gaseous PO2F⁻, doublet, anion of: fluorodioxophosphorus | ωB97X-D3(BJ) | harmonic vibrational frequency of mode 1 of 6 (ascending order): 372 1/cm | harmonic vibrational frequency of mode 2 of 6 (ascending order): 394 1/cm | harmonic vibrational frequency of mode 3 of 6 (ascending order): 501 1/cm | harmonic vibrational frequency of mode 4 of 6 (ascending order): 696 1/cm | harmonic vibrational frequency of mode 5 of 6 (ascending order): 1072 1/cm | harmonic vibrational frequency of mode 6 of 6 (ascending order): 1260 1/cm
m-hafnium oxide, N(O)–Al(Hf) pair, ground-state configuration in each charge state | HSE06 (remark: not checked against measurements) | relaxation volume in charge state +2 with the Fermi level at the valence band maximum: -1.0 Å^3 | relaxation volume in charge state +2 with the Fermi level at the conduction band minimum: -0.9 Å^3 | formation energy shift per percent of tensile biaxial (001) strain, q = +2, at EF = EV: -67 meV/% | first derivative of the defect formation energy with respect to tensile strain, [100] uniaxial stress, q = +2, Fermi level pinned at the top of the valence band: -33 meV/%
fluorosilicate glass (SiOF) with 7 atomic percent fluorine (model composition Si36F8O68), one Cl2 molecule, bottleneck in one amorphous cell, ringed by 12 Si and 12 O atoms, centred 2.47 Å from the closest atom of the unperturbed matrix, shortest contact d(Cl–F) = 2.77 Å, at the TS | r2SCAN+rVV10 (remark: the glass is a bond-switching model) | highest harmonic eigenfrequency of the guest with the glass immobilised: 570 1/cm | guest harm. vib. freq. (2nd highest, glass fixed): 190 1/cm | rigid-host harmonic frequency ω of guest mode 3 (in descending order of frequency): 140 1/cm | harmonic wavenumber ν̃ of the 4th highest guest mode in a rigid glass matrix: 110 1/cm | harmonic wavenumber ν̃ of the 5th highest guest mode in a rigid glass matrix: 90 1/cm
gaseous AsH2(NEt2) | PBE0-D3(BJ) | shortest As-H distance, centre to ligand: 1.519 angstrom | maximum As-H distance between the central atom and its ligands: 1.538 angstrom | interatomic distance between the central arsenic atom and the nitrogen atom of the ligand: 1.851 angstrom | IAO atomic charge at the As centre: 0.35 e | QTAIM atomic charge q(As) at the central atom: 1.04 e
single gas-phase pair of neutral Ca and Re atoms, lowest-energy electronic solution found, interaction potential in units of the bare nucleus–nucleus Coulomb energy | scalar-relativistic r2SCAN (remark: not checked against measurements; lacks spin-orbit coupling, which matters here) | screening function φ(1 Å): 0.00641 | screening function φ(1.1 Å): 0.00443 | screening function φ(1.2 Å): 0.00307 | screening function φ(1.3 Å): 0.00209 | screening function φ(1.4 Å): 0.00139 | screening function φ(1.5 Å): 0.000897
a free-standing (001) film of 7 cation layers cut from polar orthorhombic (Pca21) ZrO2, polar axis c, bare, faces named by its polarization as cut | HSE06 on r2SCAN+rVV10 geometries (remark: not checked against measurements; the film left that phase as it relaxed, and what it became depends on the search) | slab energy in excess of the bulk crystal divided by the total area of both surfaces: 1.331 J m⁻² | energy measured from that of the bulk P21/c monoclinic structure: 379.4 meV per cation | vacuum-level shift on going from the negatively to the positively polarised face: 0.06 eV
an adlayer of atomic Cl on Si-terminated MnP-type RhSi(011) (axes b < a < c), 1.58 nm² cell | rev-vdW-DF2 | Φ at 0.6 adsorbates per nm²: 5.08 eV | average net Bader charge on each adsorbate at 0.6 nm^-2: -0.73 e | Φ at 2.5 adsorbates per nm²: 5.63 eV | average net Bader charge on each adsorbate at 2.5 nm^-2: -0.72 e | Φ at 3.8 adsorbates per nm²: 5.83 eV | average net Bader charge on each adsorbate at 3.8 nm^-2: -0.71 e
bare W(110) slab, N atom (in C6H17N3Si; bonded to 2 C and Si, and to W of the surface; N-C 1.47 to 1.48 Å, N-Si 1.85 Å, N-surface W 2.31 Å) of reacted SiH(NMe2)3 (split into C6H18N3Si (on W) and H (on W)), 0.88 nm⁻² coverage | PBEsol ΔSCF on r2SCAN+rVV10 geometries (remark: not checked against measurements; other products may be lower) | shift in nitrogen 1s binding energy from that of nitrogen bonded to 2 C and Si in tris(dimethylamino)silane vapour, on adding the work function of the surface without the adsorbate: 0.26 eV
a Si dangling bond (backed by two Ge and one O) near the interface of HfO2/SiO2 on Si0.75Ge0.25(001) strained to Si, 0.4 Å into the Si0.75Ge0.25 from interface 4, the lower (001) face of Si0.75Ge0.25 against SiO2, total charge 0, reaction: Si• + H2O → Si-OH + H | RPBE (remark: one path at one site in one model; the released atom ends up bonded, not free; not checked against measurements) | initial-state energy, EIS, with the lone neutral dangling bond and H2O in the gas phase as the energy zero: -0.72 eV | apparent reaction barrier measured from the isolated neutral dangling bond and gaseous H2O: 0.98 eV
Ti2CdC MAX phase, geometry optimized at the r²SCAN level | HSE06 | ρ₀λ product along a (constant mean free path approximation): 10.5 ×10⁻¹⁶ Ω m² | resistivity–mean free path product for transport along c, constant-λ approximation: 62.4 ×10⁻¹⁶ Ω m² | ratio λ/⟨σ⟩ of mean free path to direction-averaged conductivity (constant λ): 14.5 ×10⁻¹⁶ Ω m²
α-quartz silica [P3221, No. 154], point defect Ce(Si) | HSE06 (remark: not checked against measurements) | full width at half maximum of the emission band at 300 K for hole capture at charge -1: 0.81 eV
CH3C(CH)NH2(a) → CH3C(C)NH2(a) + H(a) on the Rh(111) facet | rev-vdW-DF2 (remark: this method missed its lab check) | ETS − EIS, with the adsorbed reactant as initial state: 0.41 eV
electron-impact dissociative attachment of IrO2Br2 gas forming IrOBr2 and O⁻ | B2GP-PLYP-D3(BJ)//ωB97X-D3(BJ) (remark: not checked against measurements; spin-contaminated) | thermodynamic energy threshold E_thr at 0 K: 1.80 eV
the reaction Al(N(CH3)2)* + H* → Al* + HN(CH3)2* on Al-terminated θ-CuAl2(001) | optB88-vdW//rev-vdW-DF2 (remark: this method puts whole depositions too far uphill) | reaction energy relative to isolated adsorbed species, without coadsorbate interactions: -0.02 eV
amorphous In-Ga-Zn oxide (In:Ga:Zn = 4:1:1), O atom (bonded to 3 In and 1 Ga; 3.28 Å from the defect) at interstitial H (charge +1; as a hydroxyl; nearest metals In at 2.4 Å, In at 2.8 Å, In at 2.8 Å, In at 2.9 Å and Ga at 3.0 Å) | r²SCAN (remark: such values missed their lab check; a learned potential made the glass) | NQCC C_Q for ¹⁷O: 2.48 MHz | η (EFG): 0.73
the reaction Mo((CH3)3CN)2(N(CH3)2)* → Mo((CH3)3CN)(N(CH3)2)* + (CH3)3CN* on Mo(111) | rev-vdW-DF2 (remark: this method puts whole depositions too far uphill) | reaction energy relative to isolated adsorbed species, without coadsorbate interactions: -0.59 eV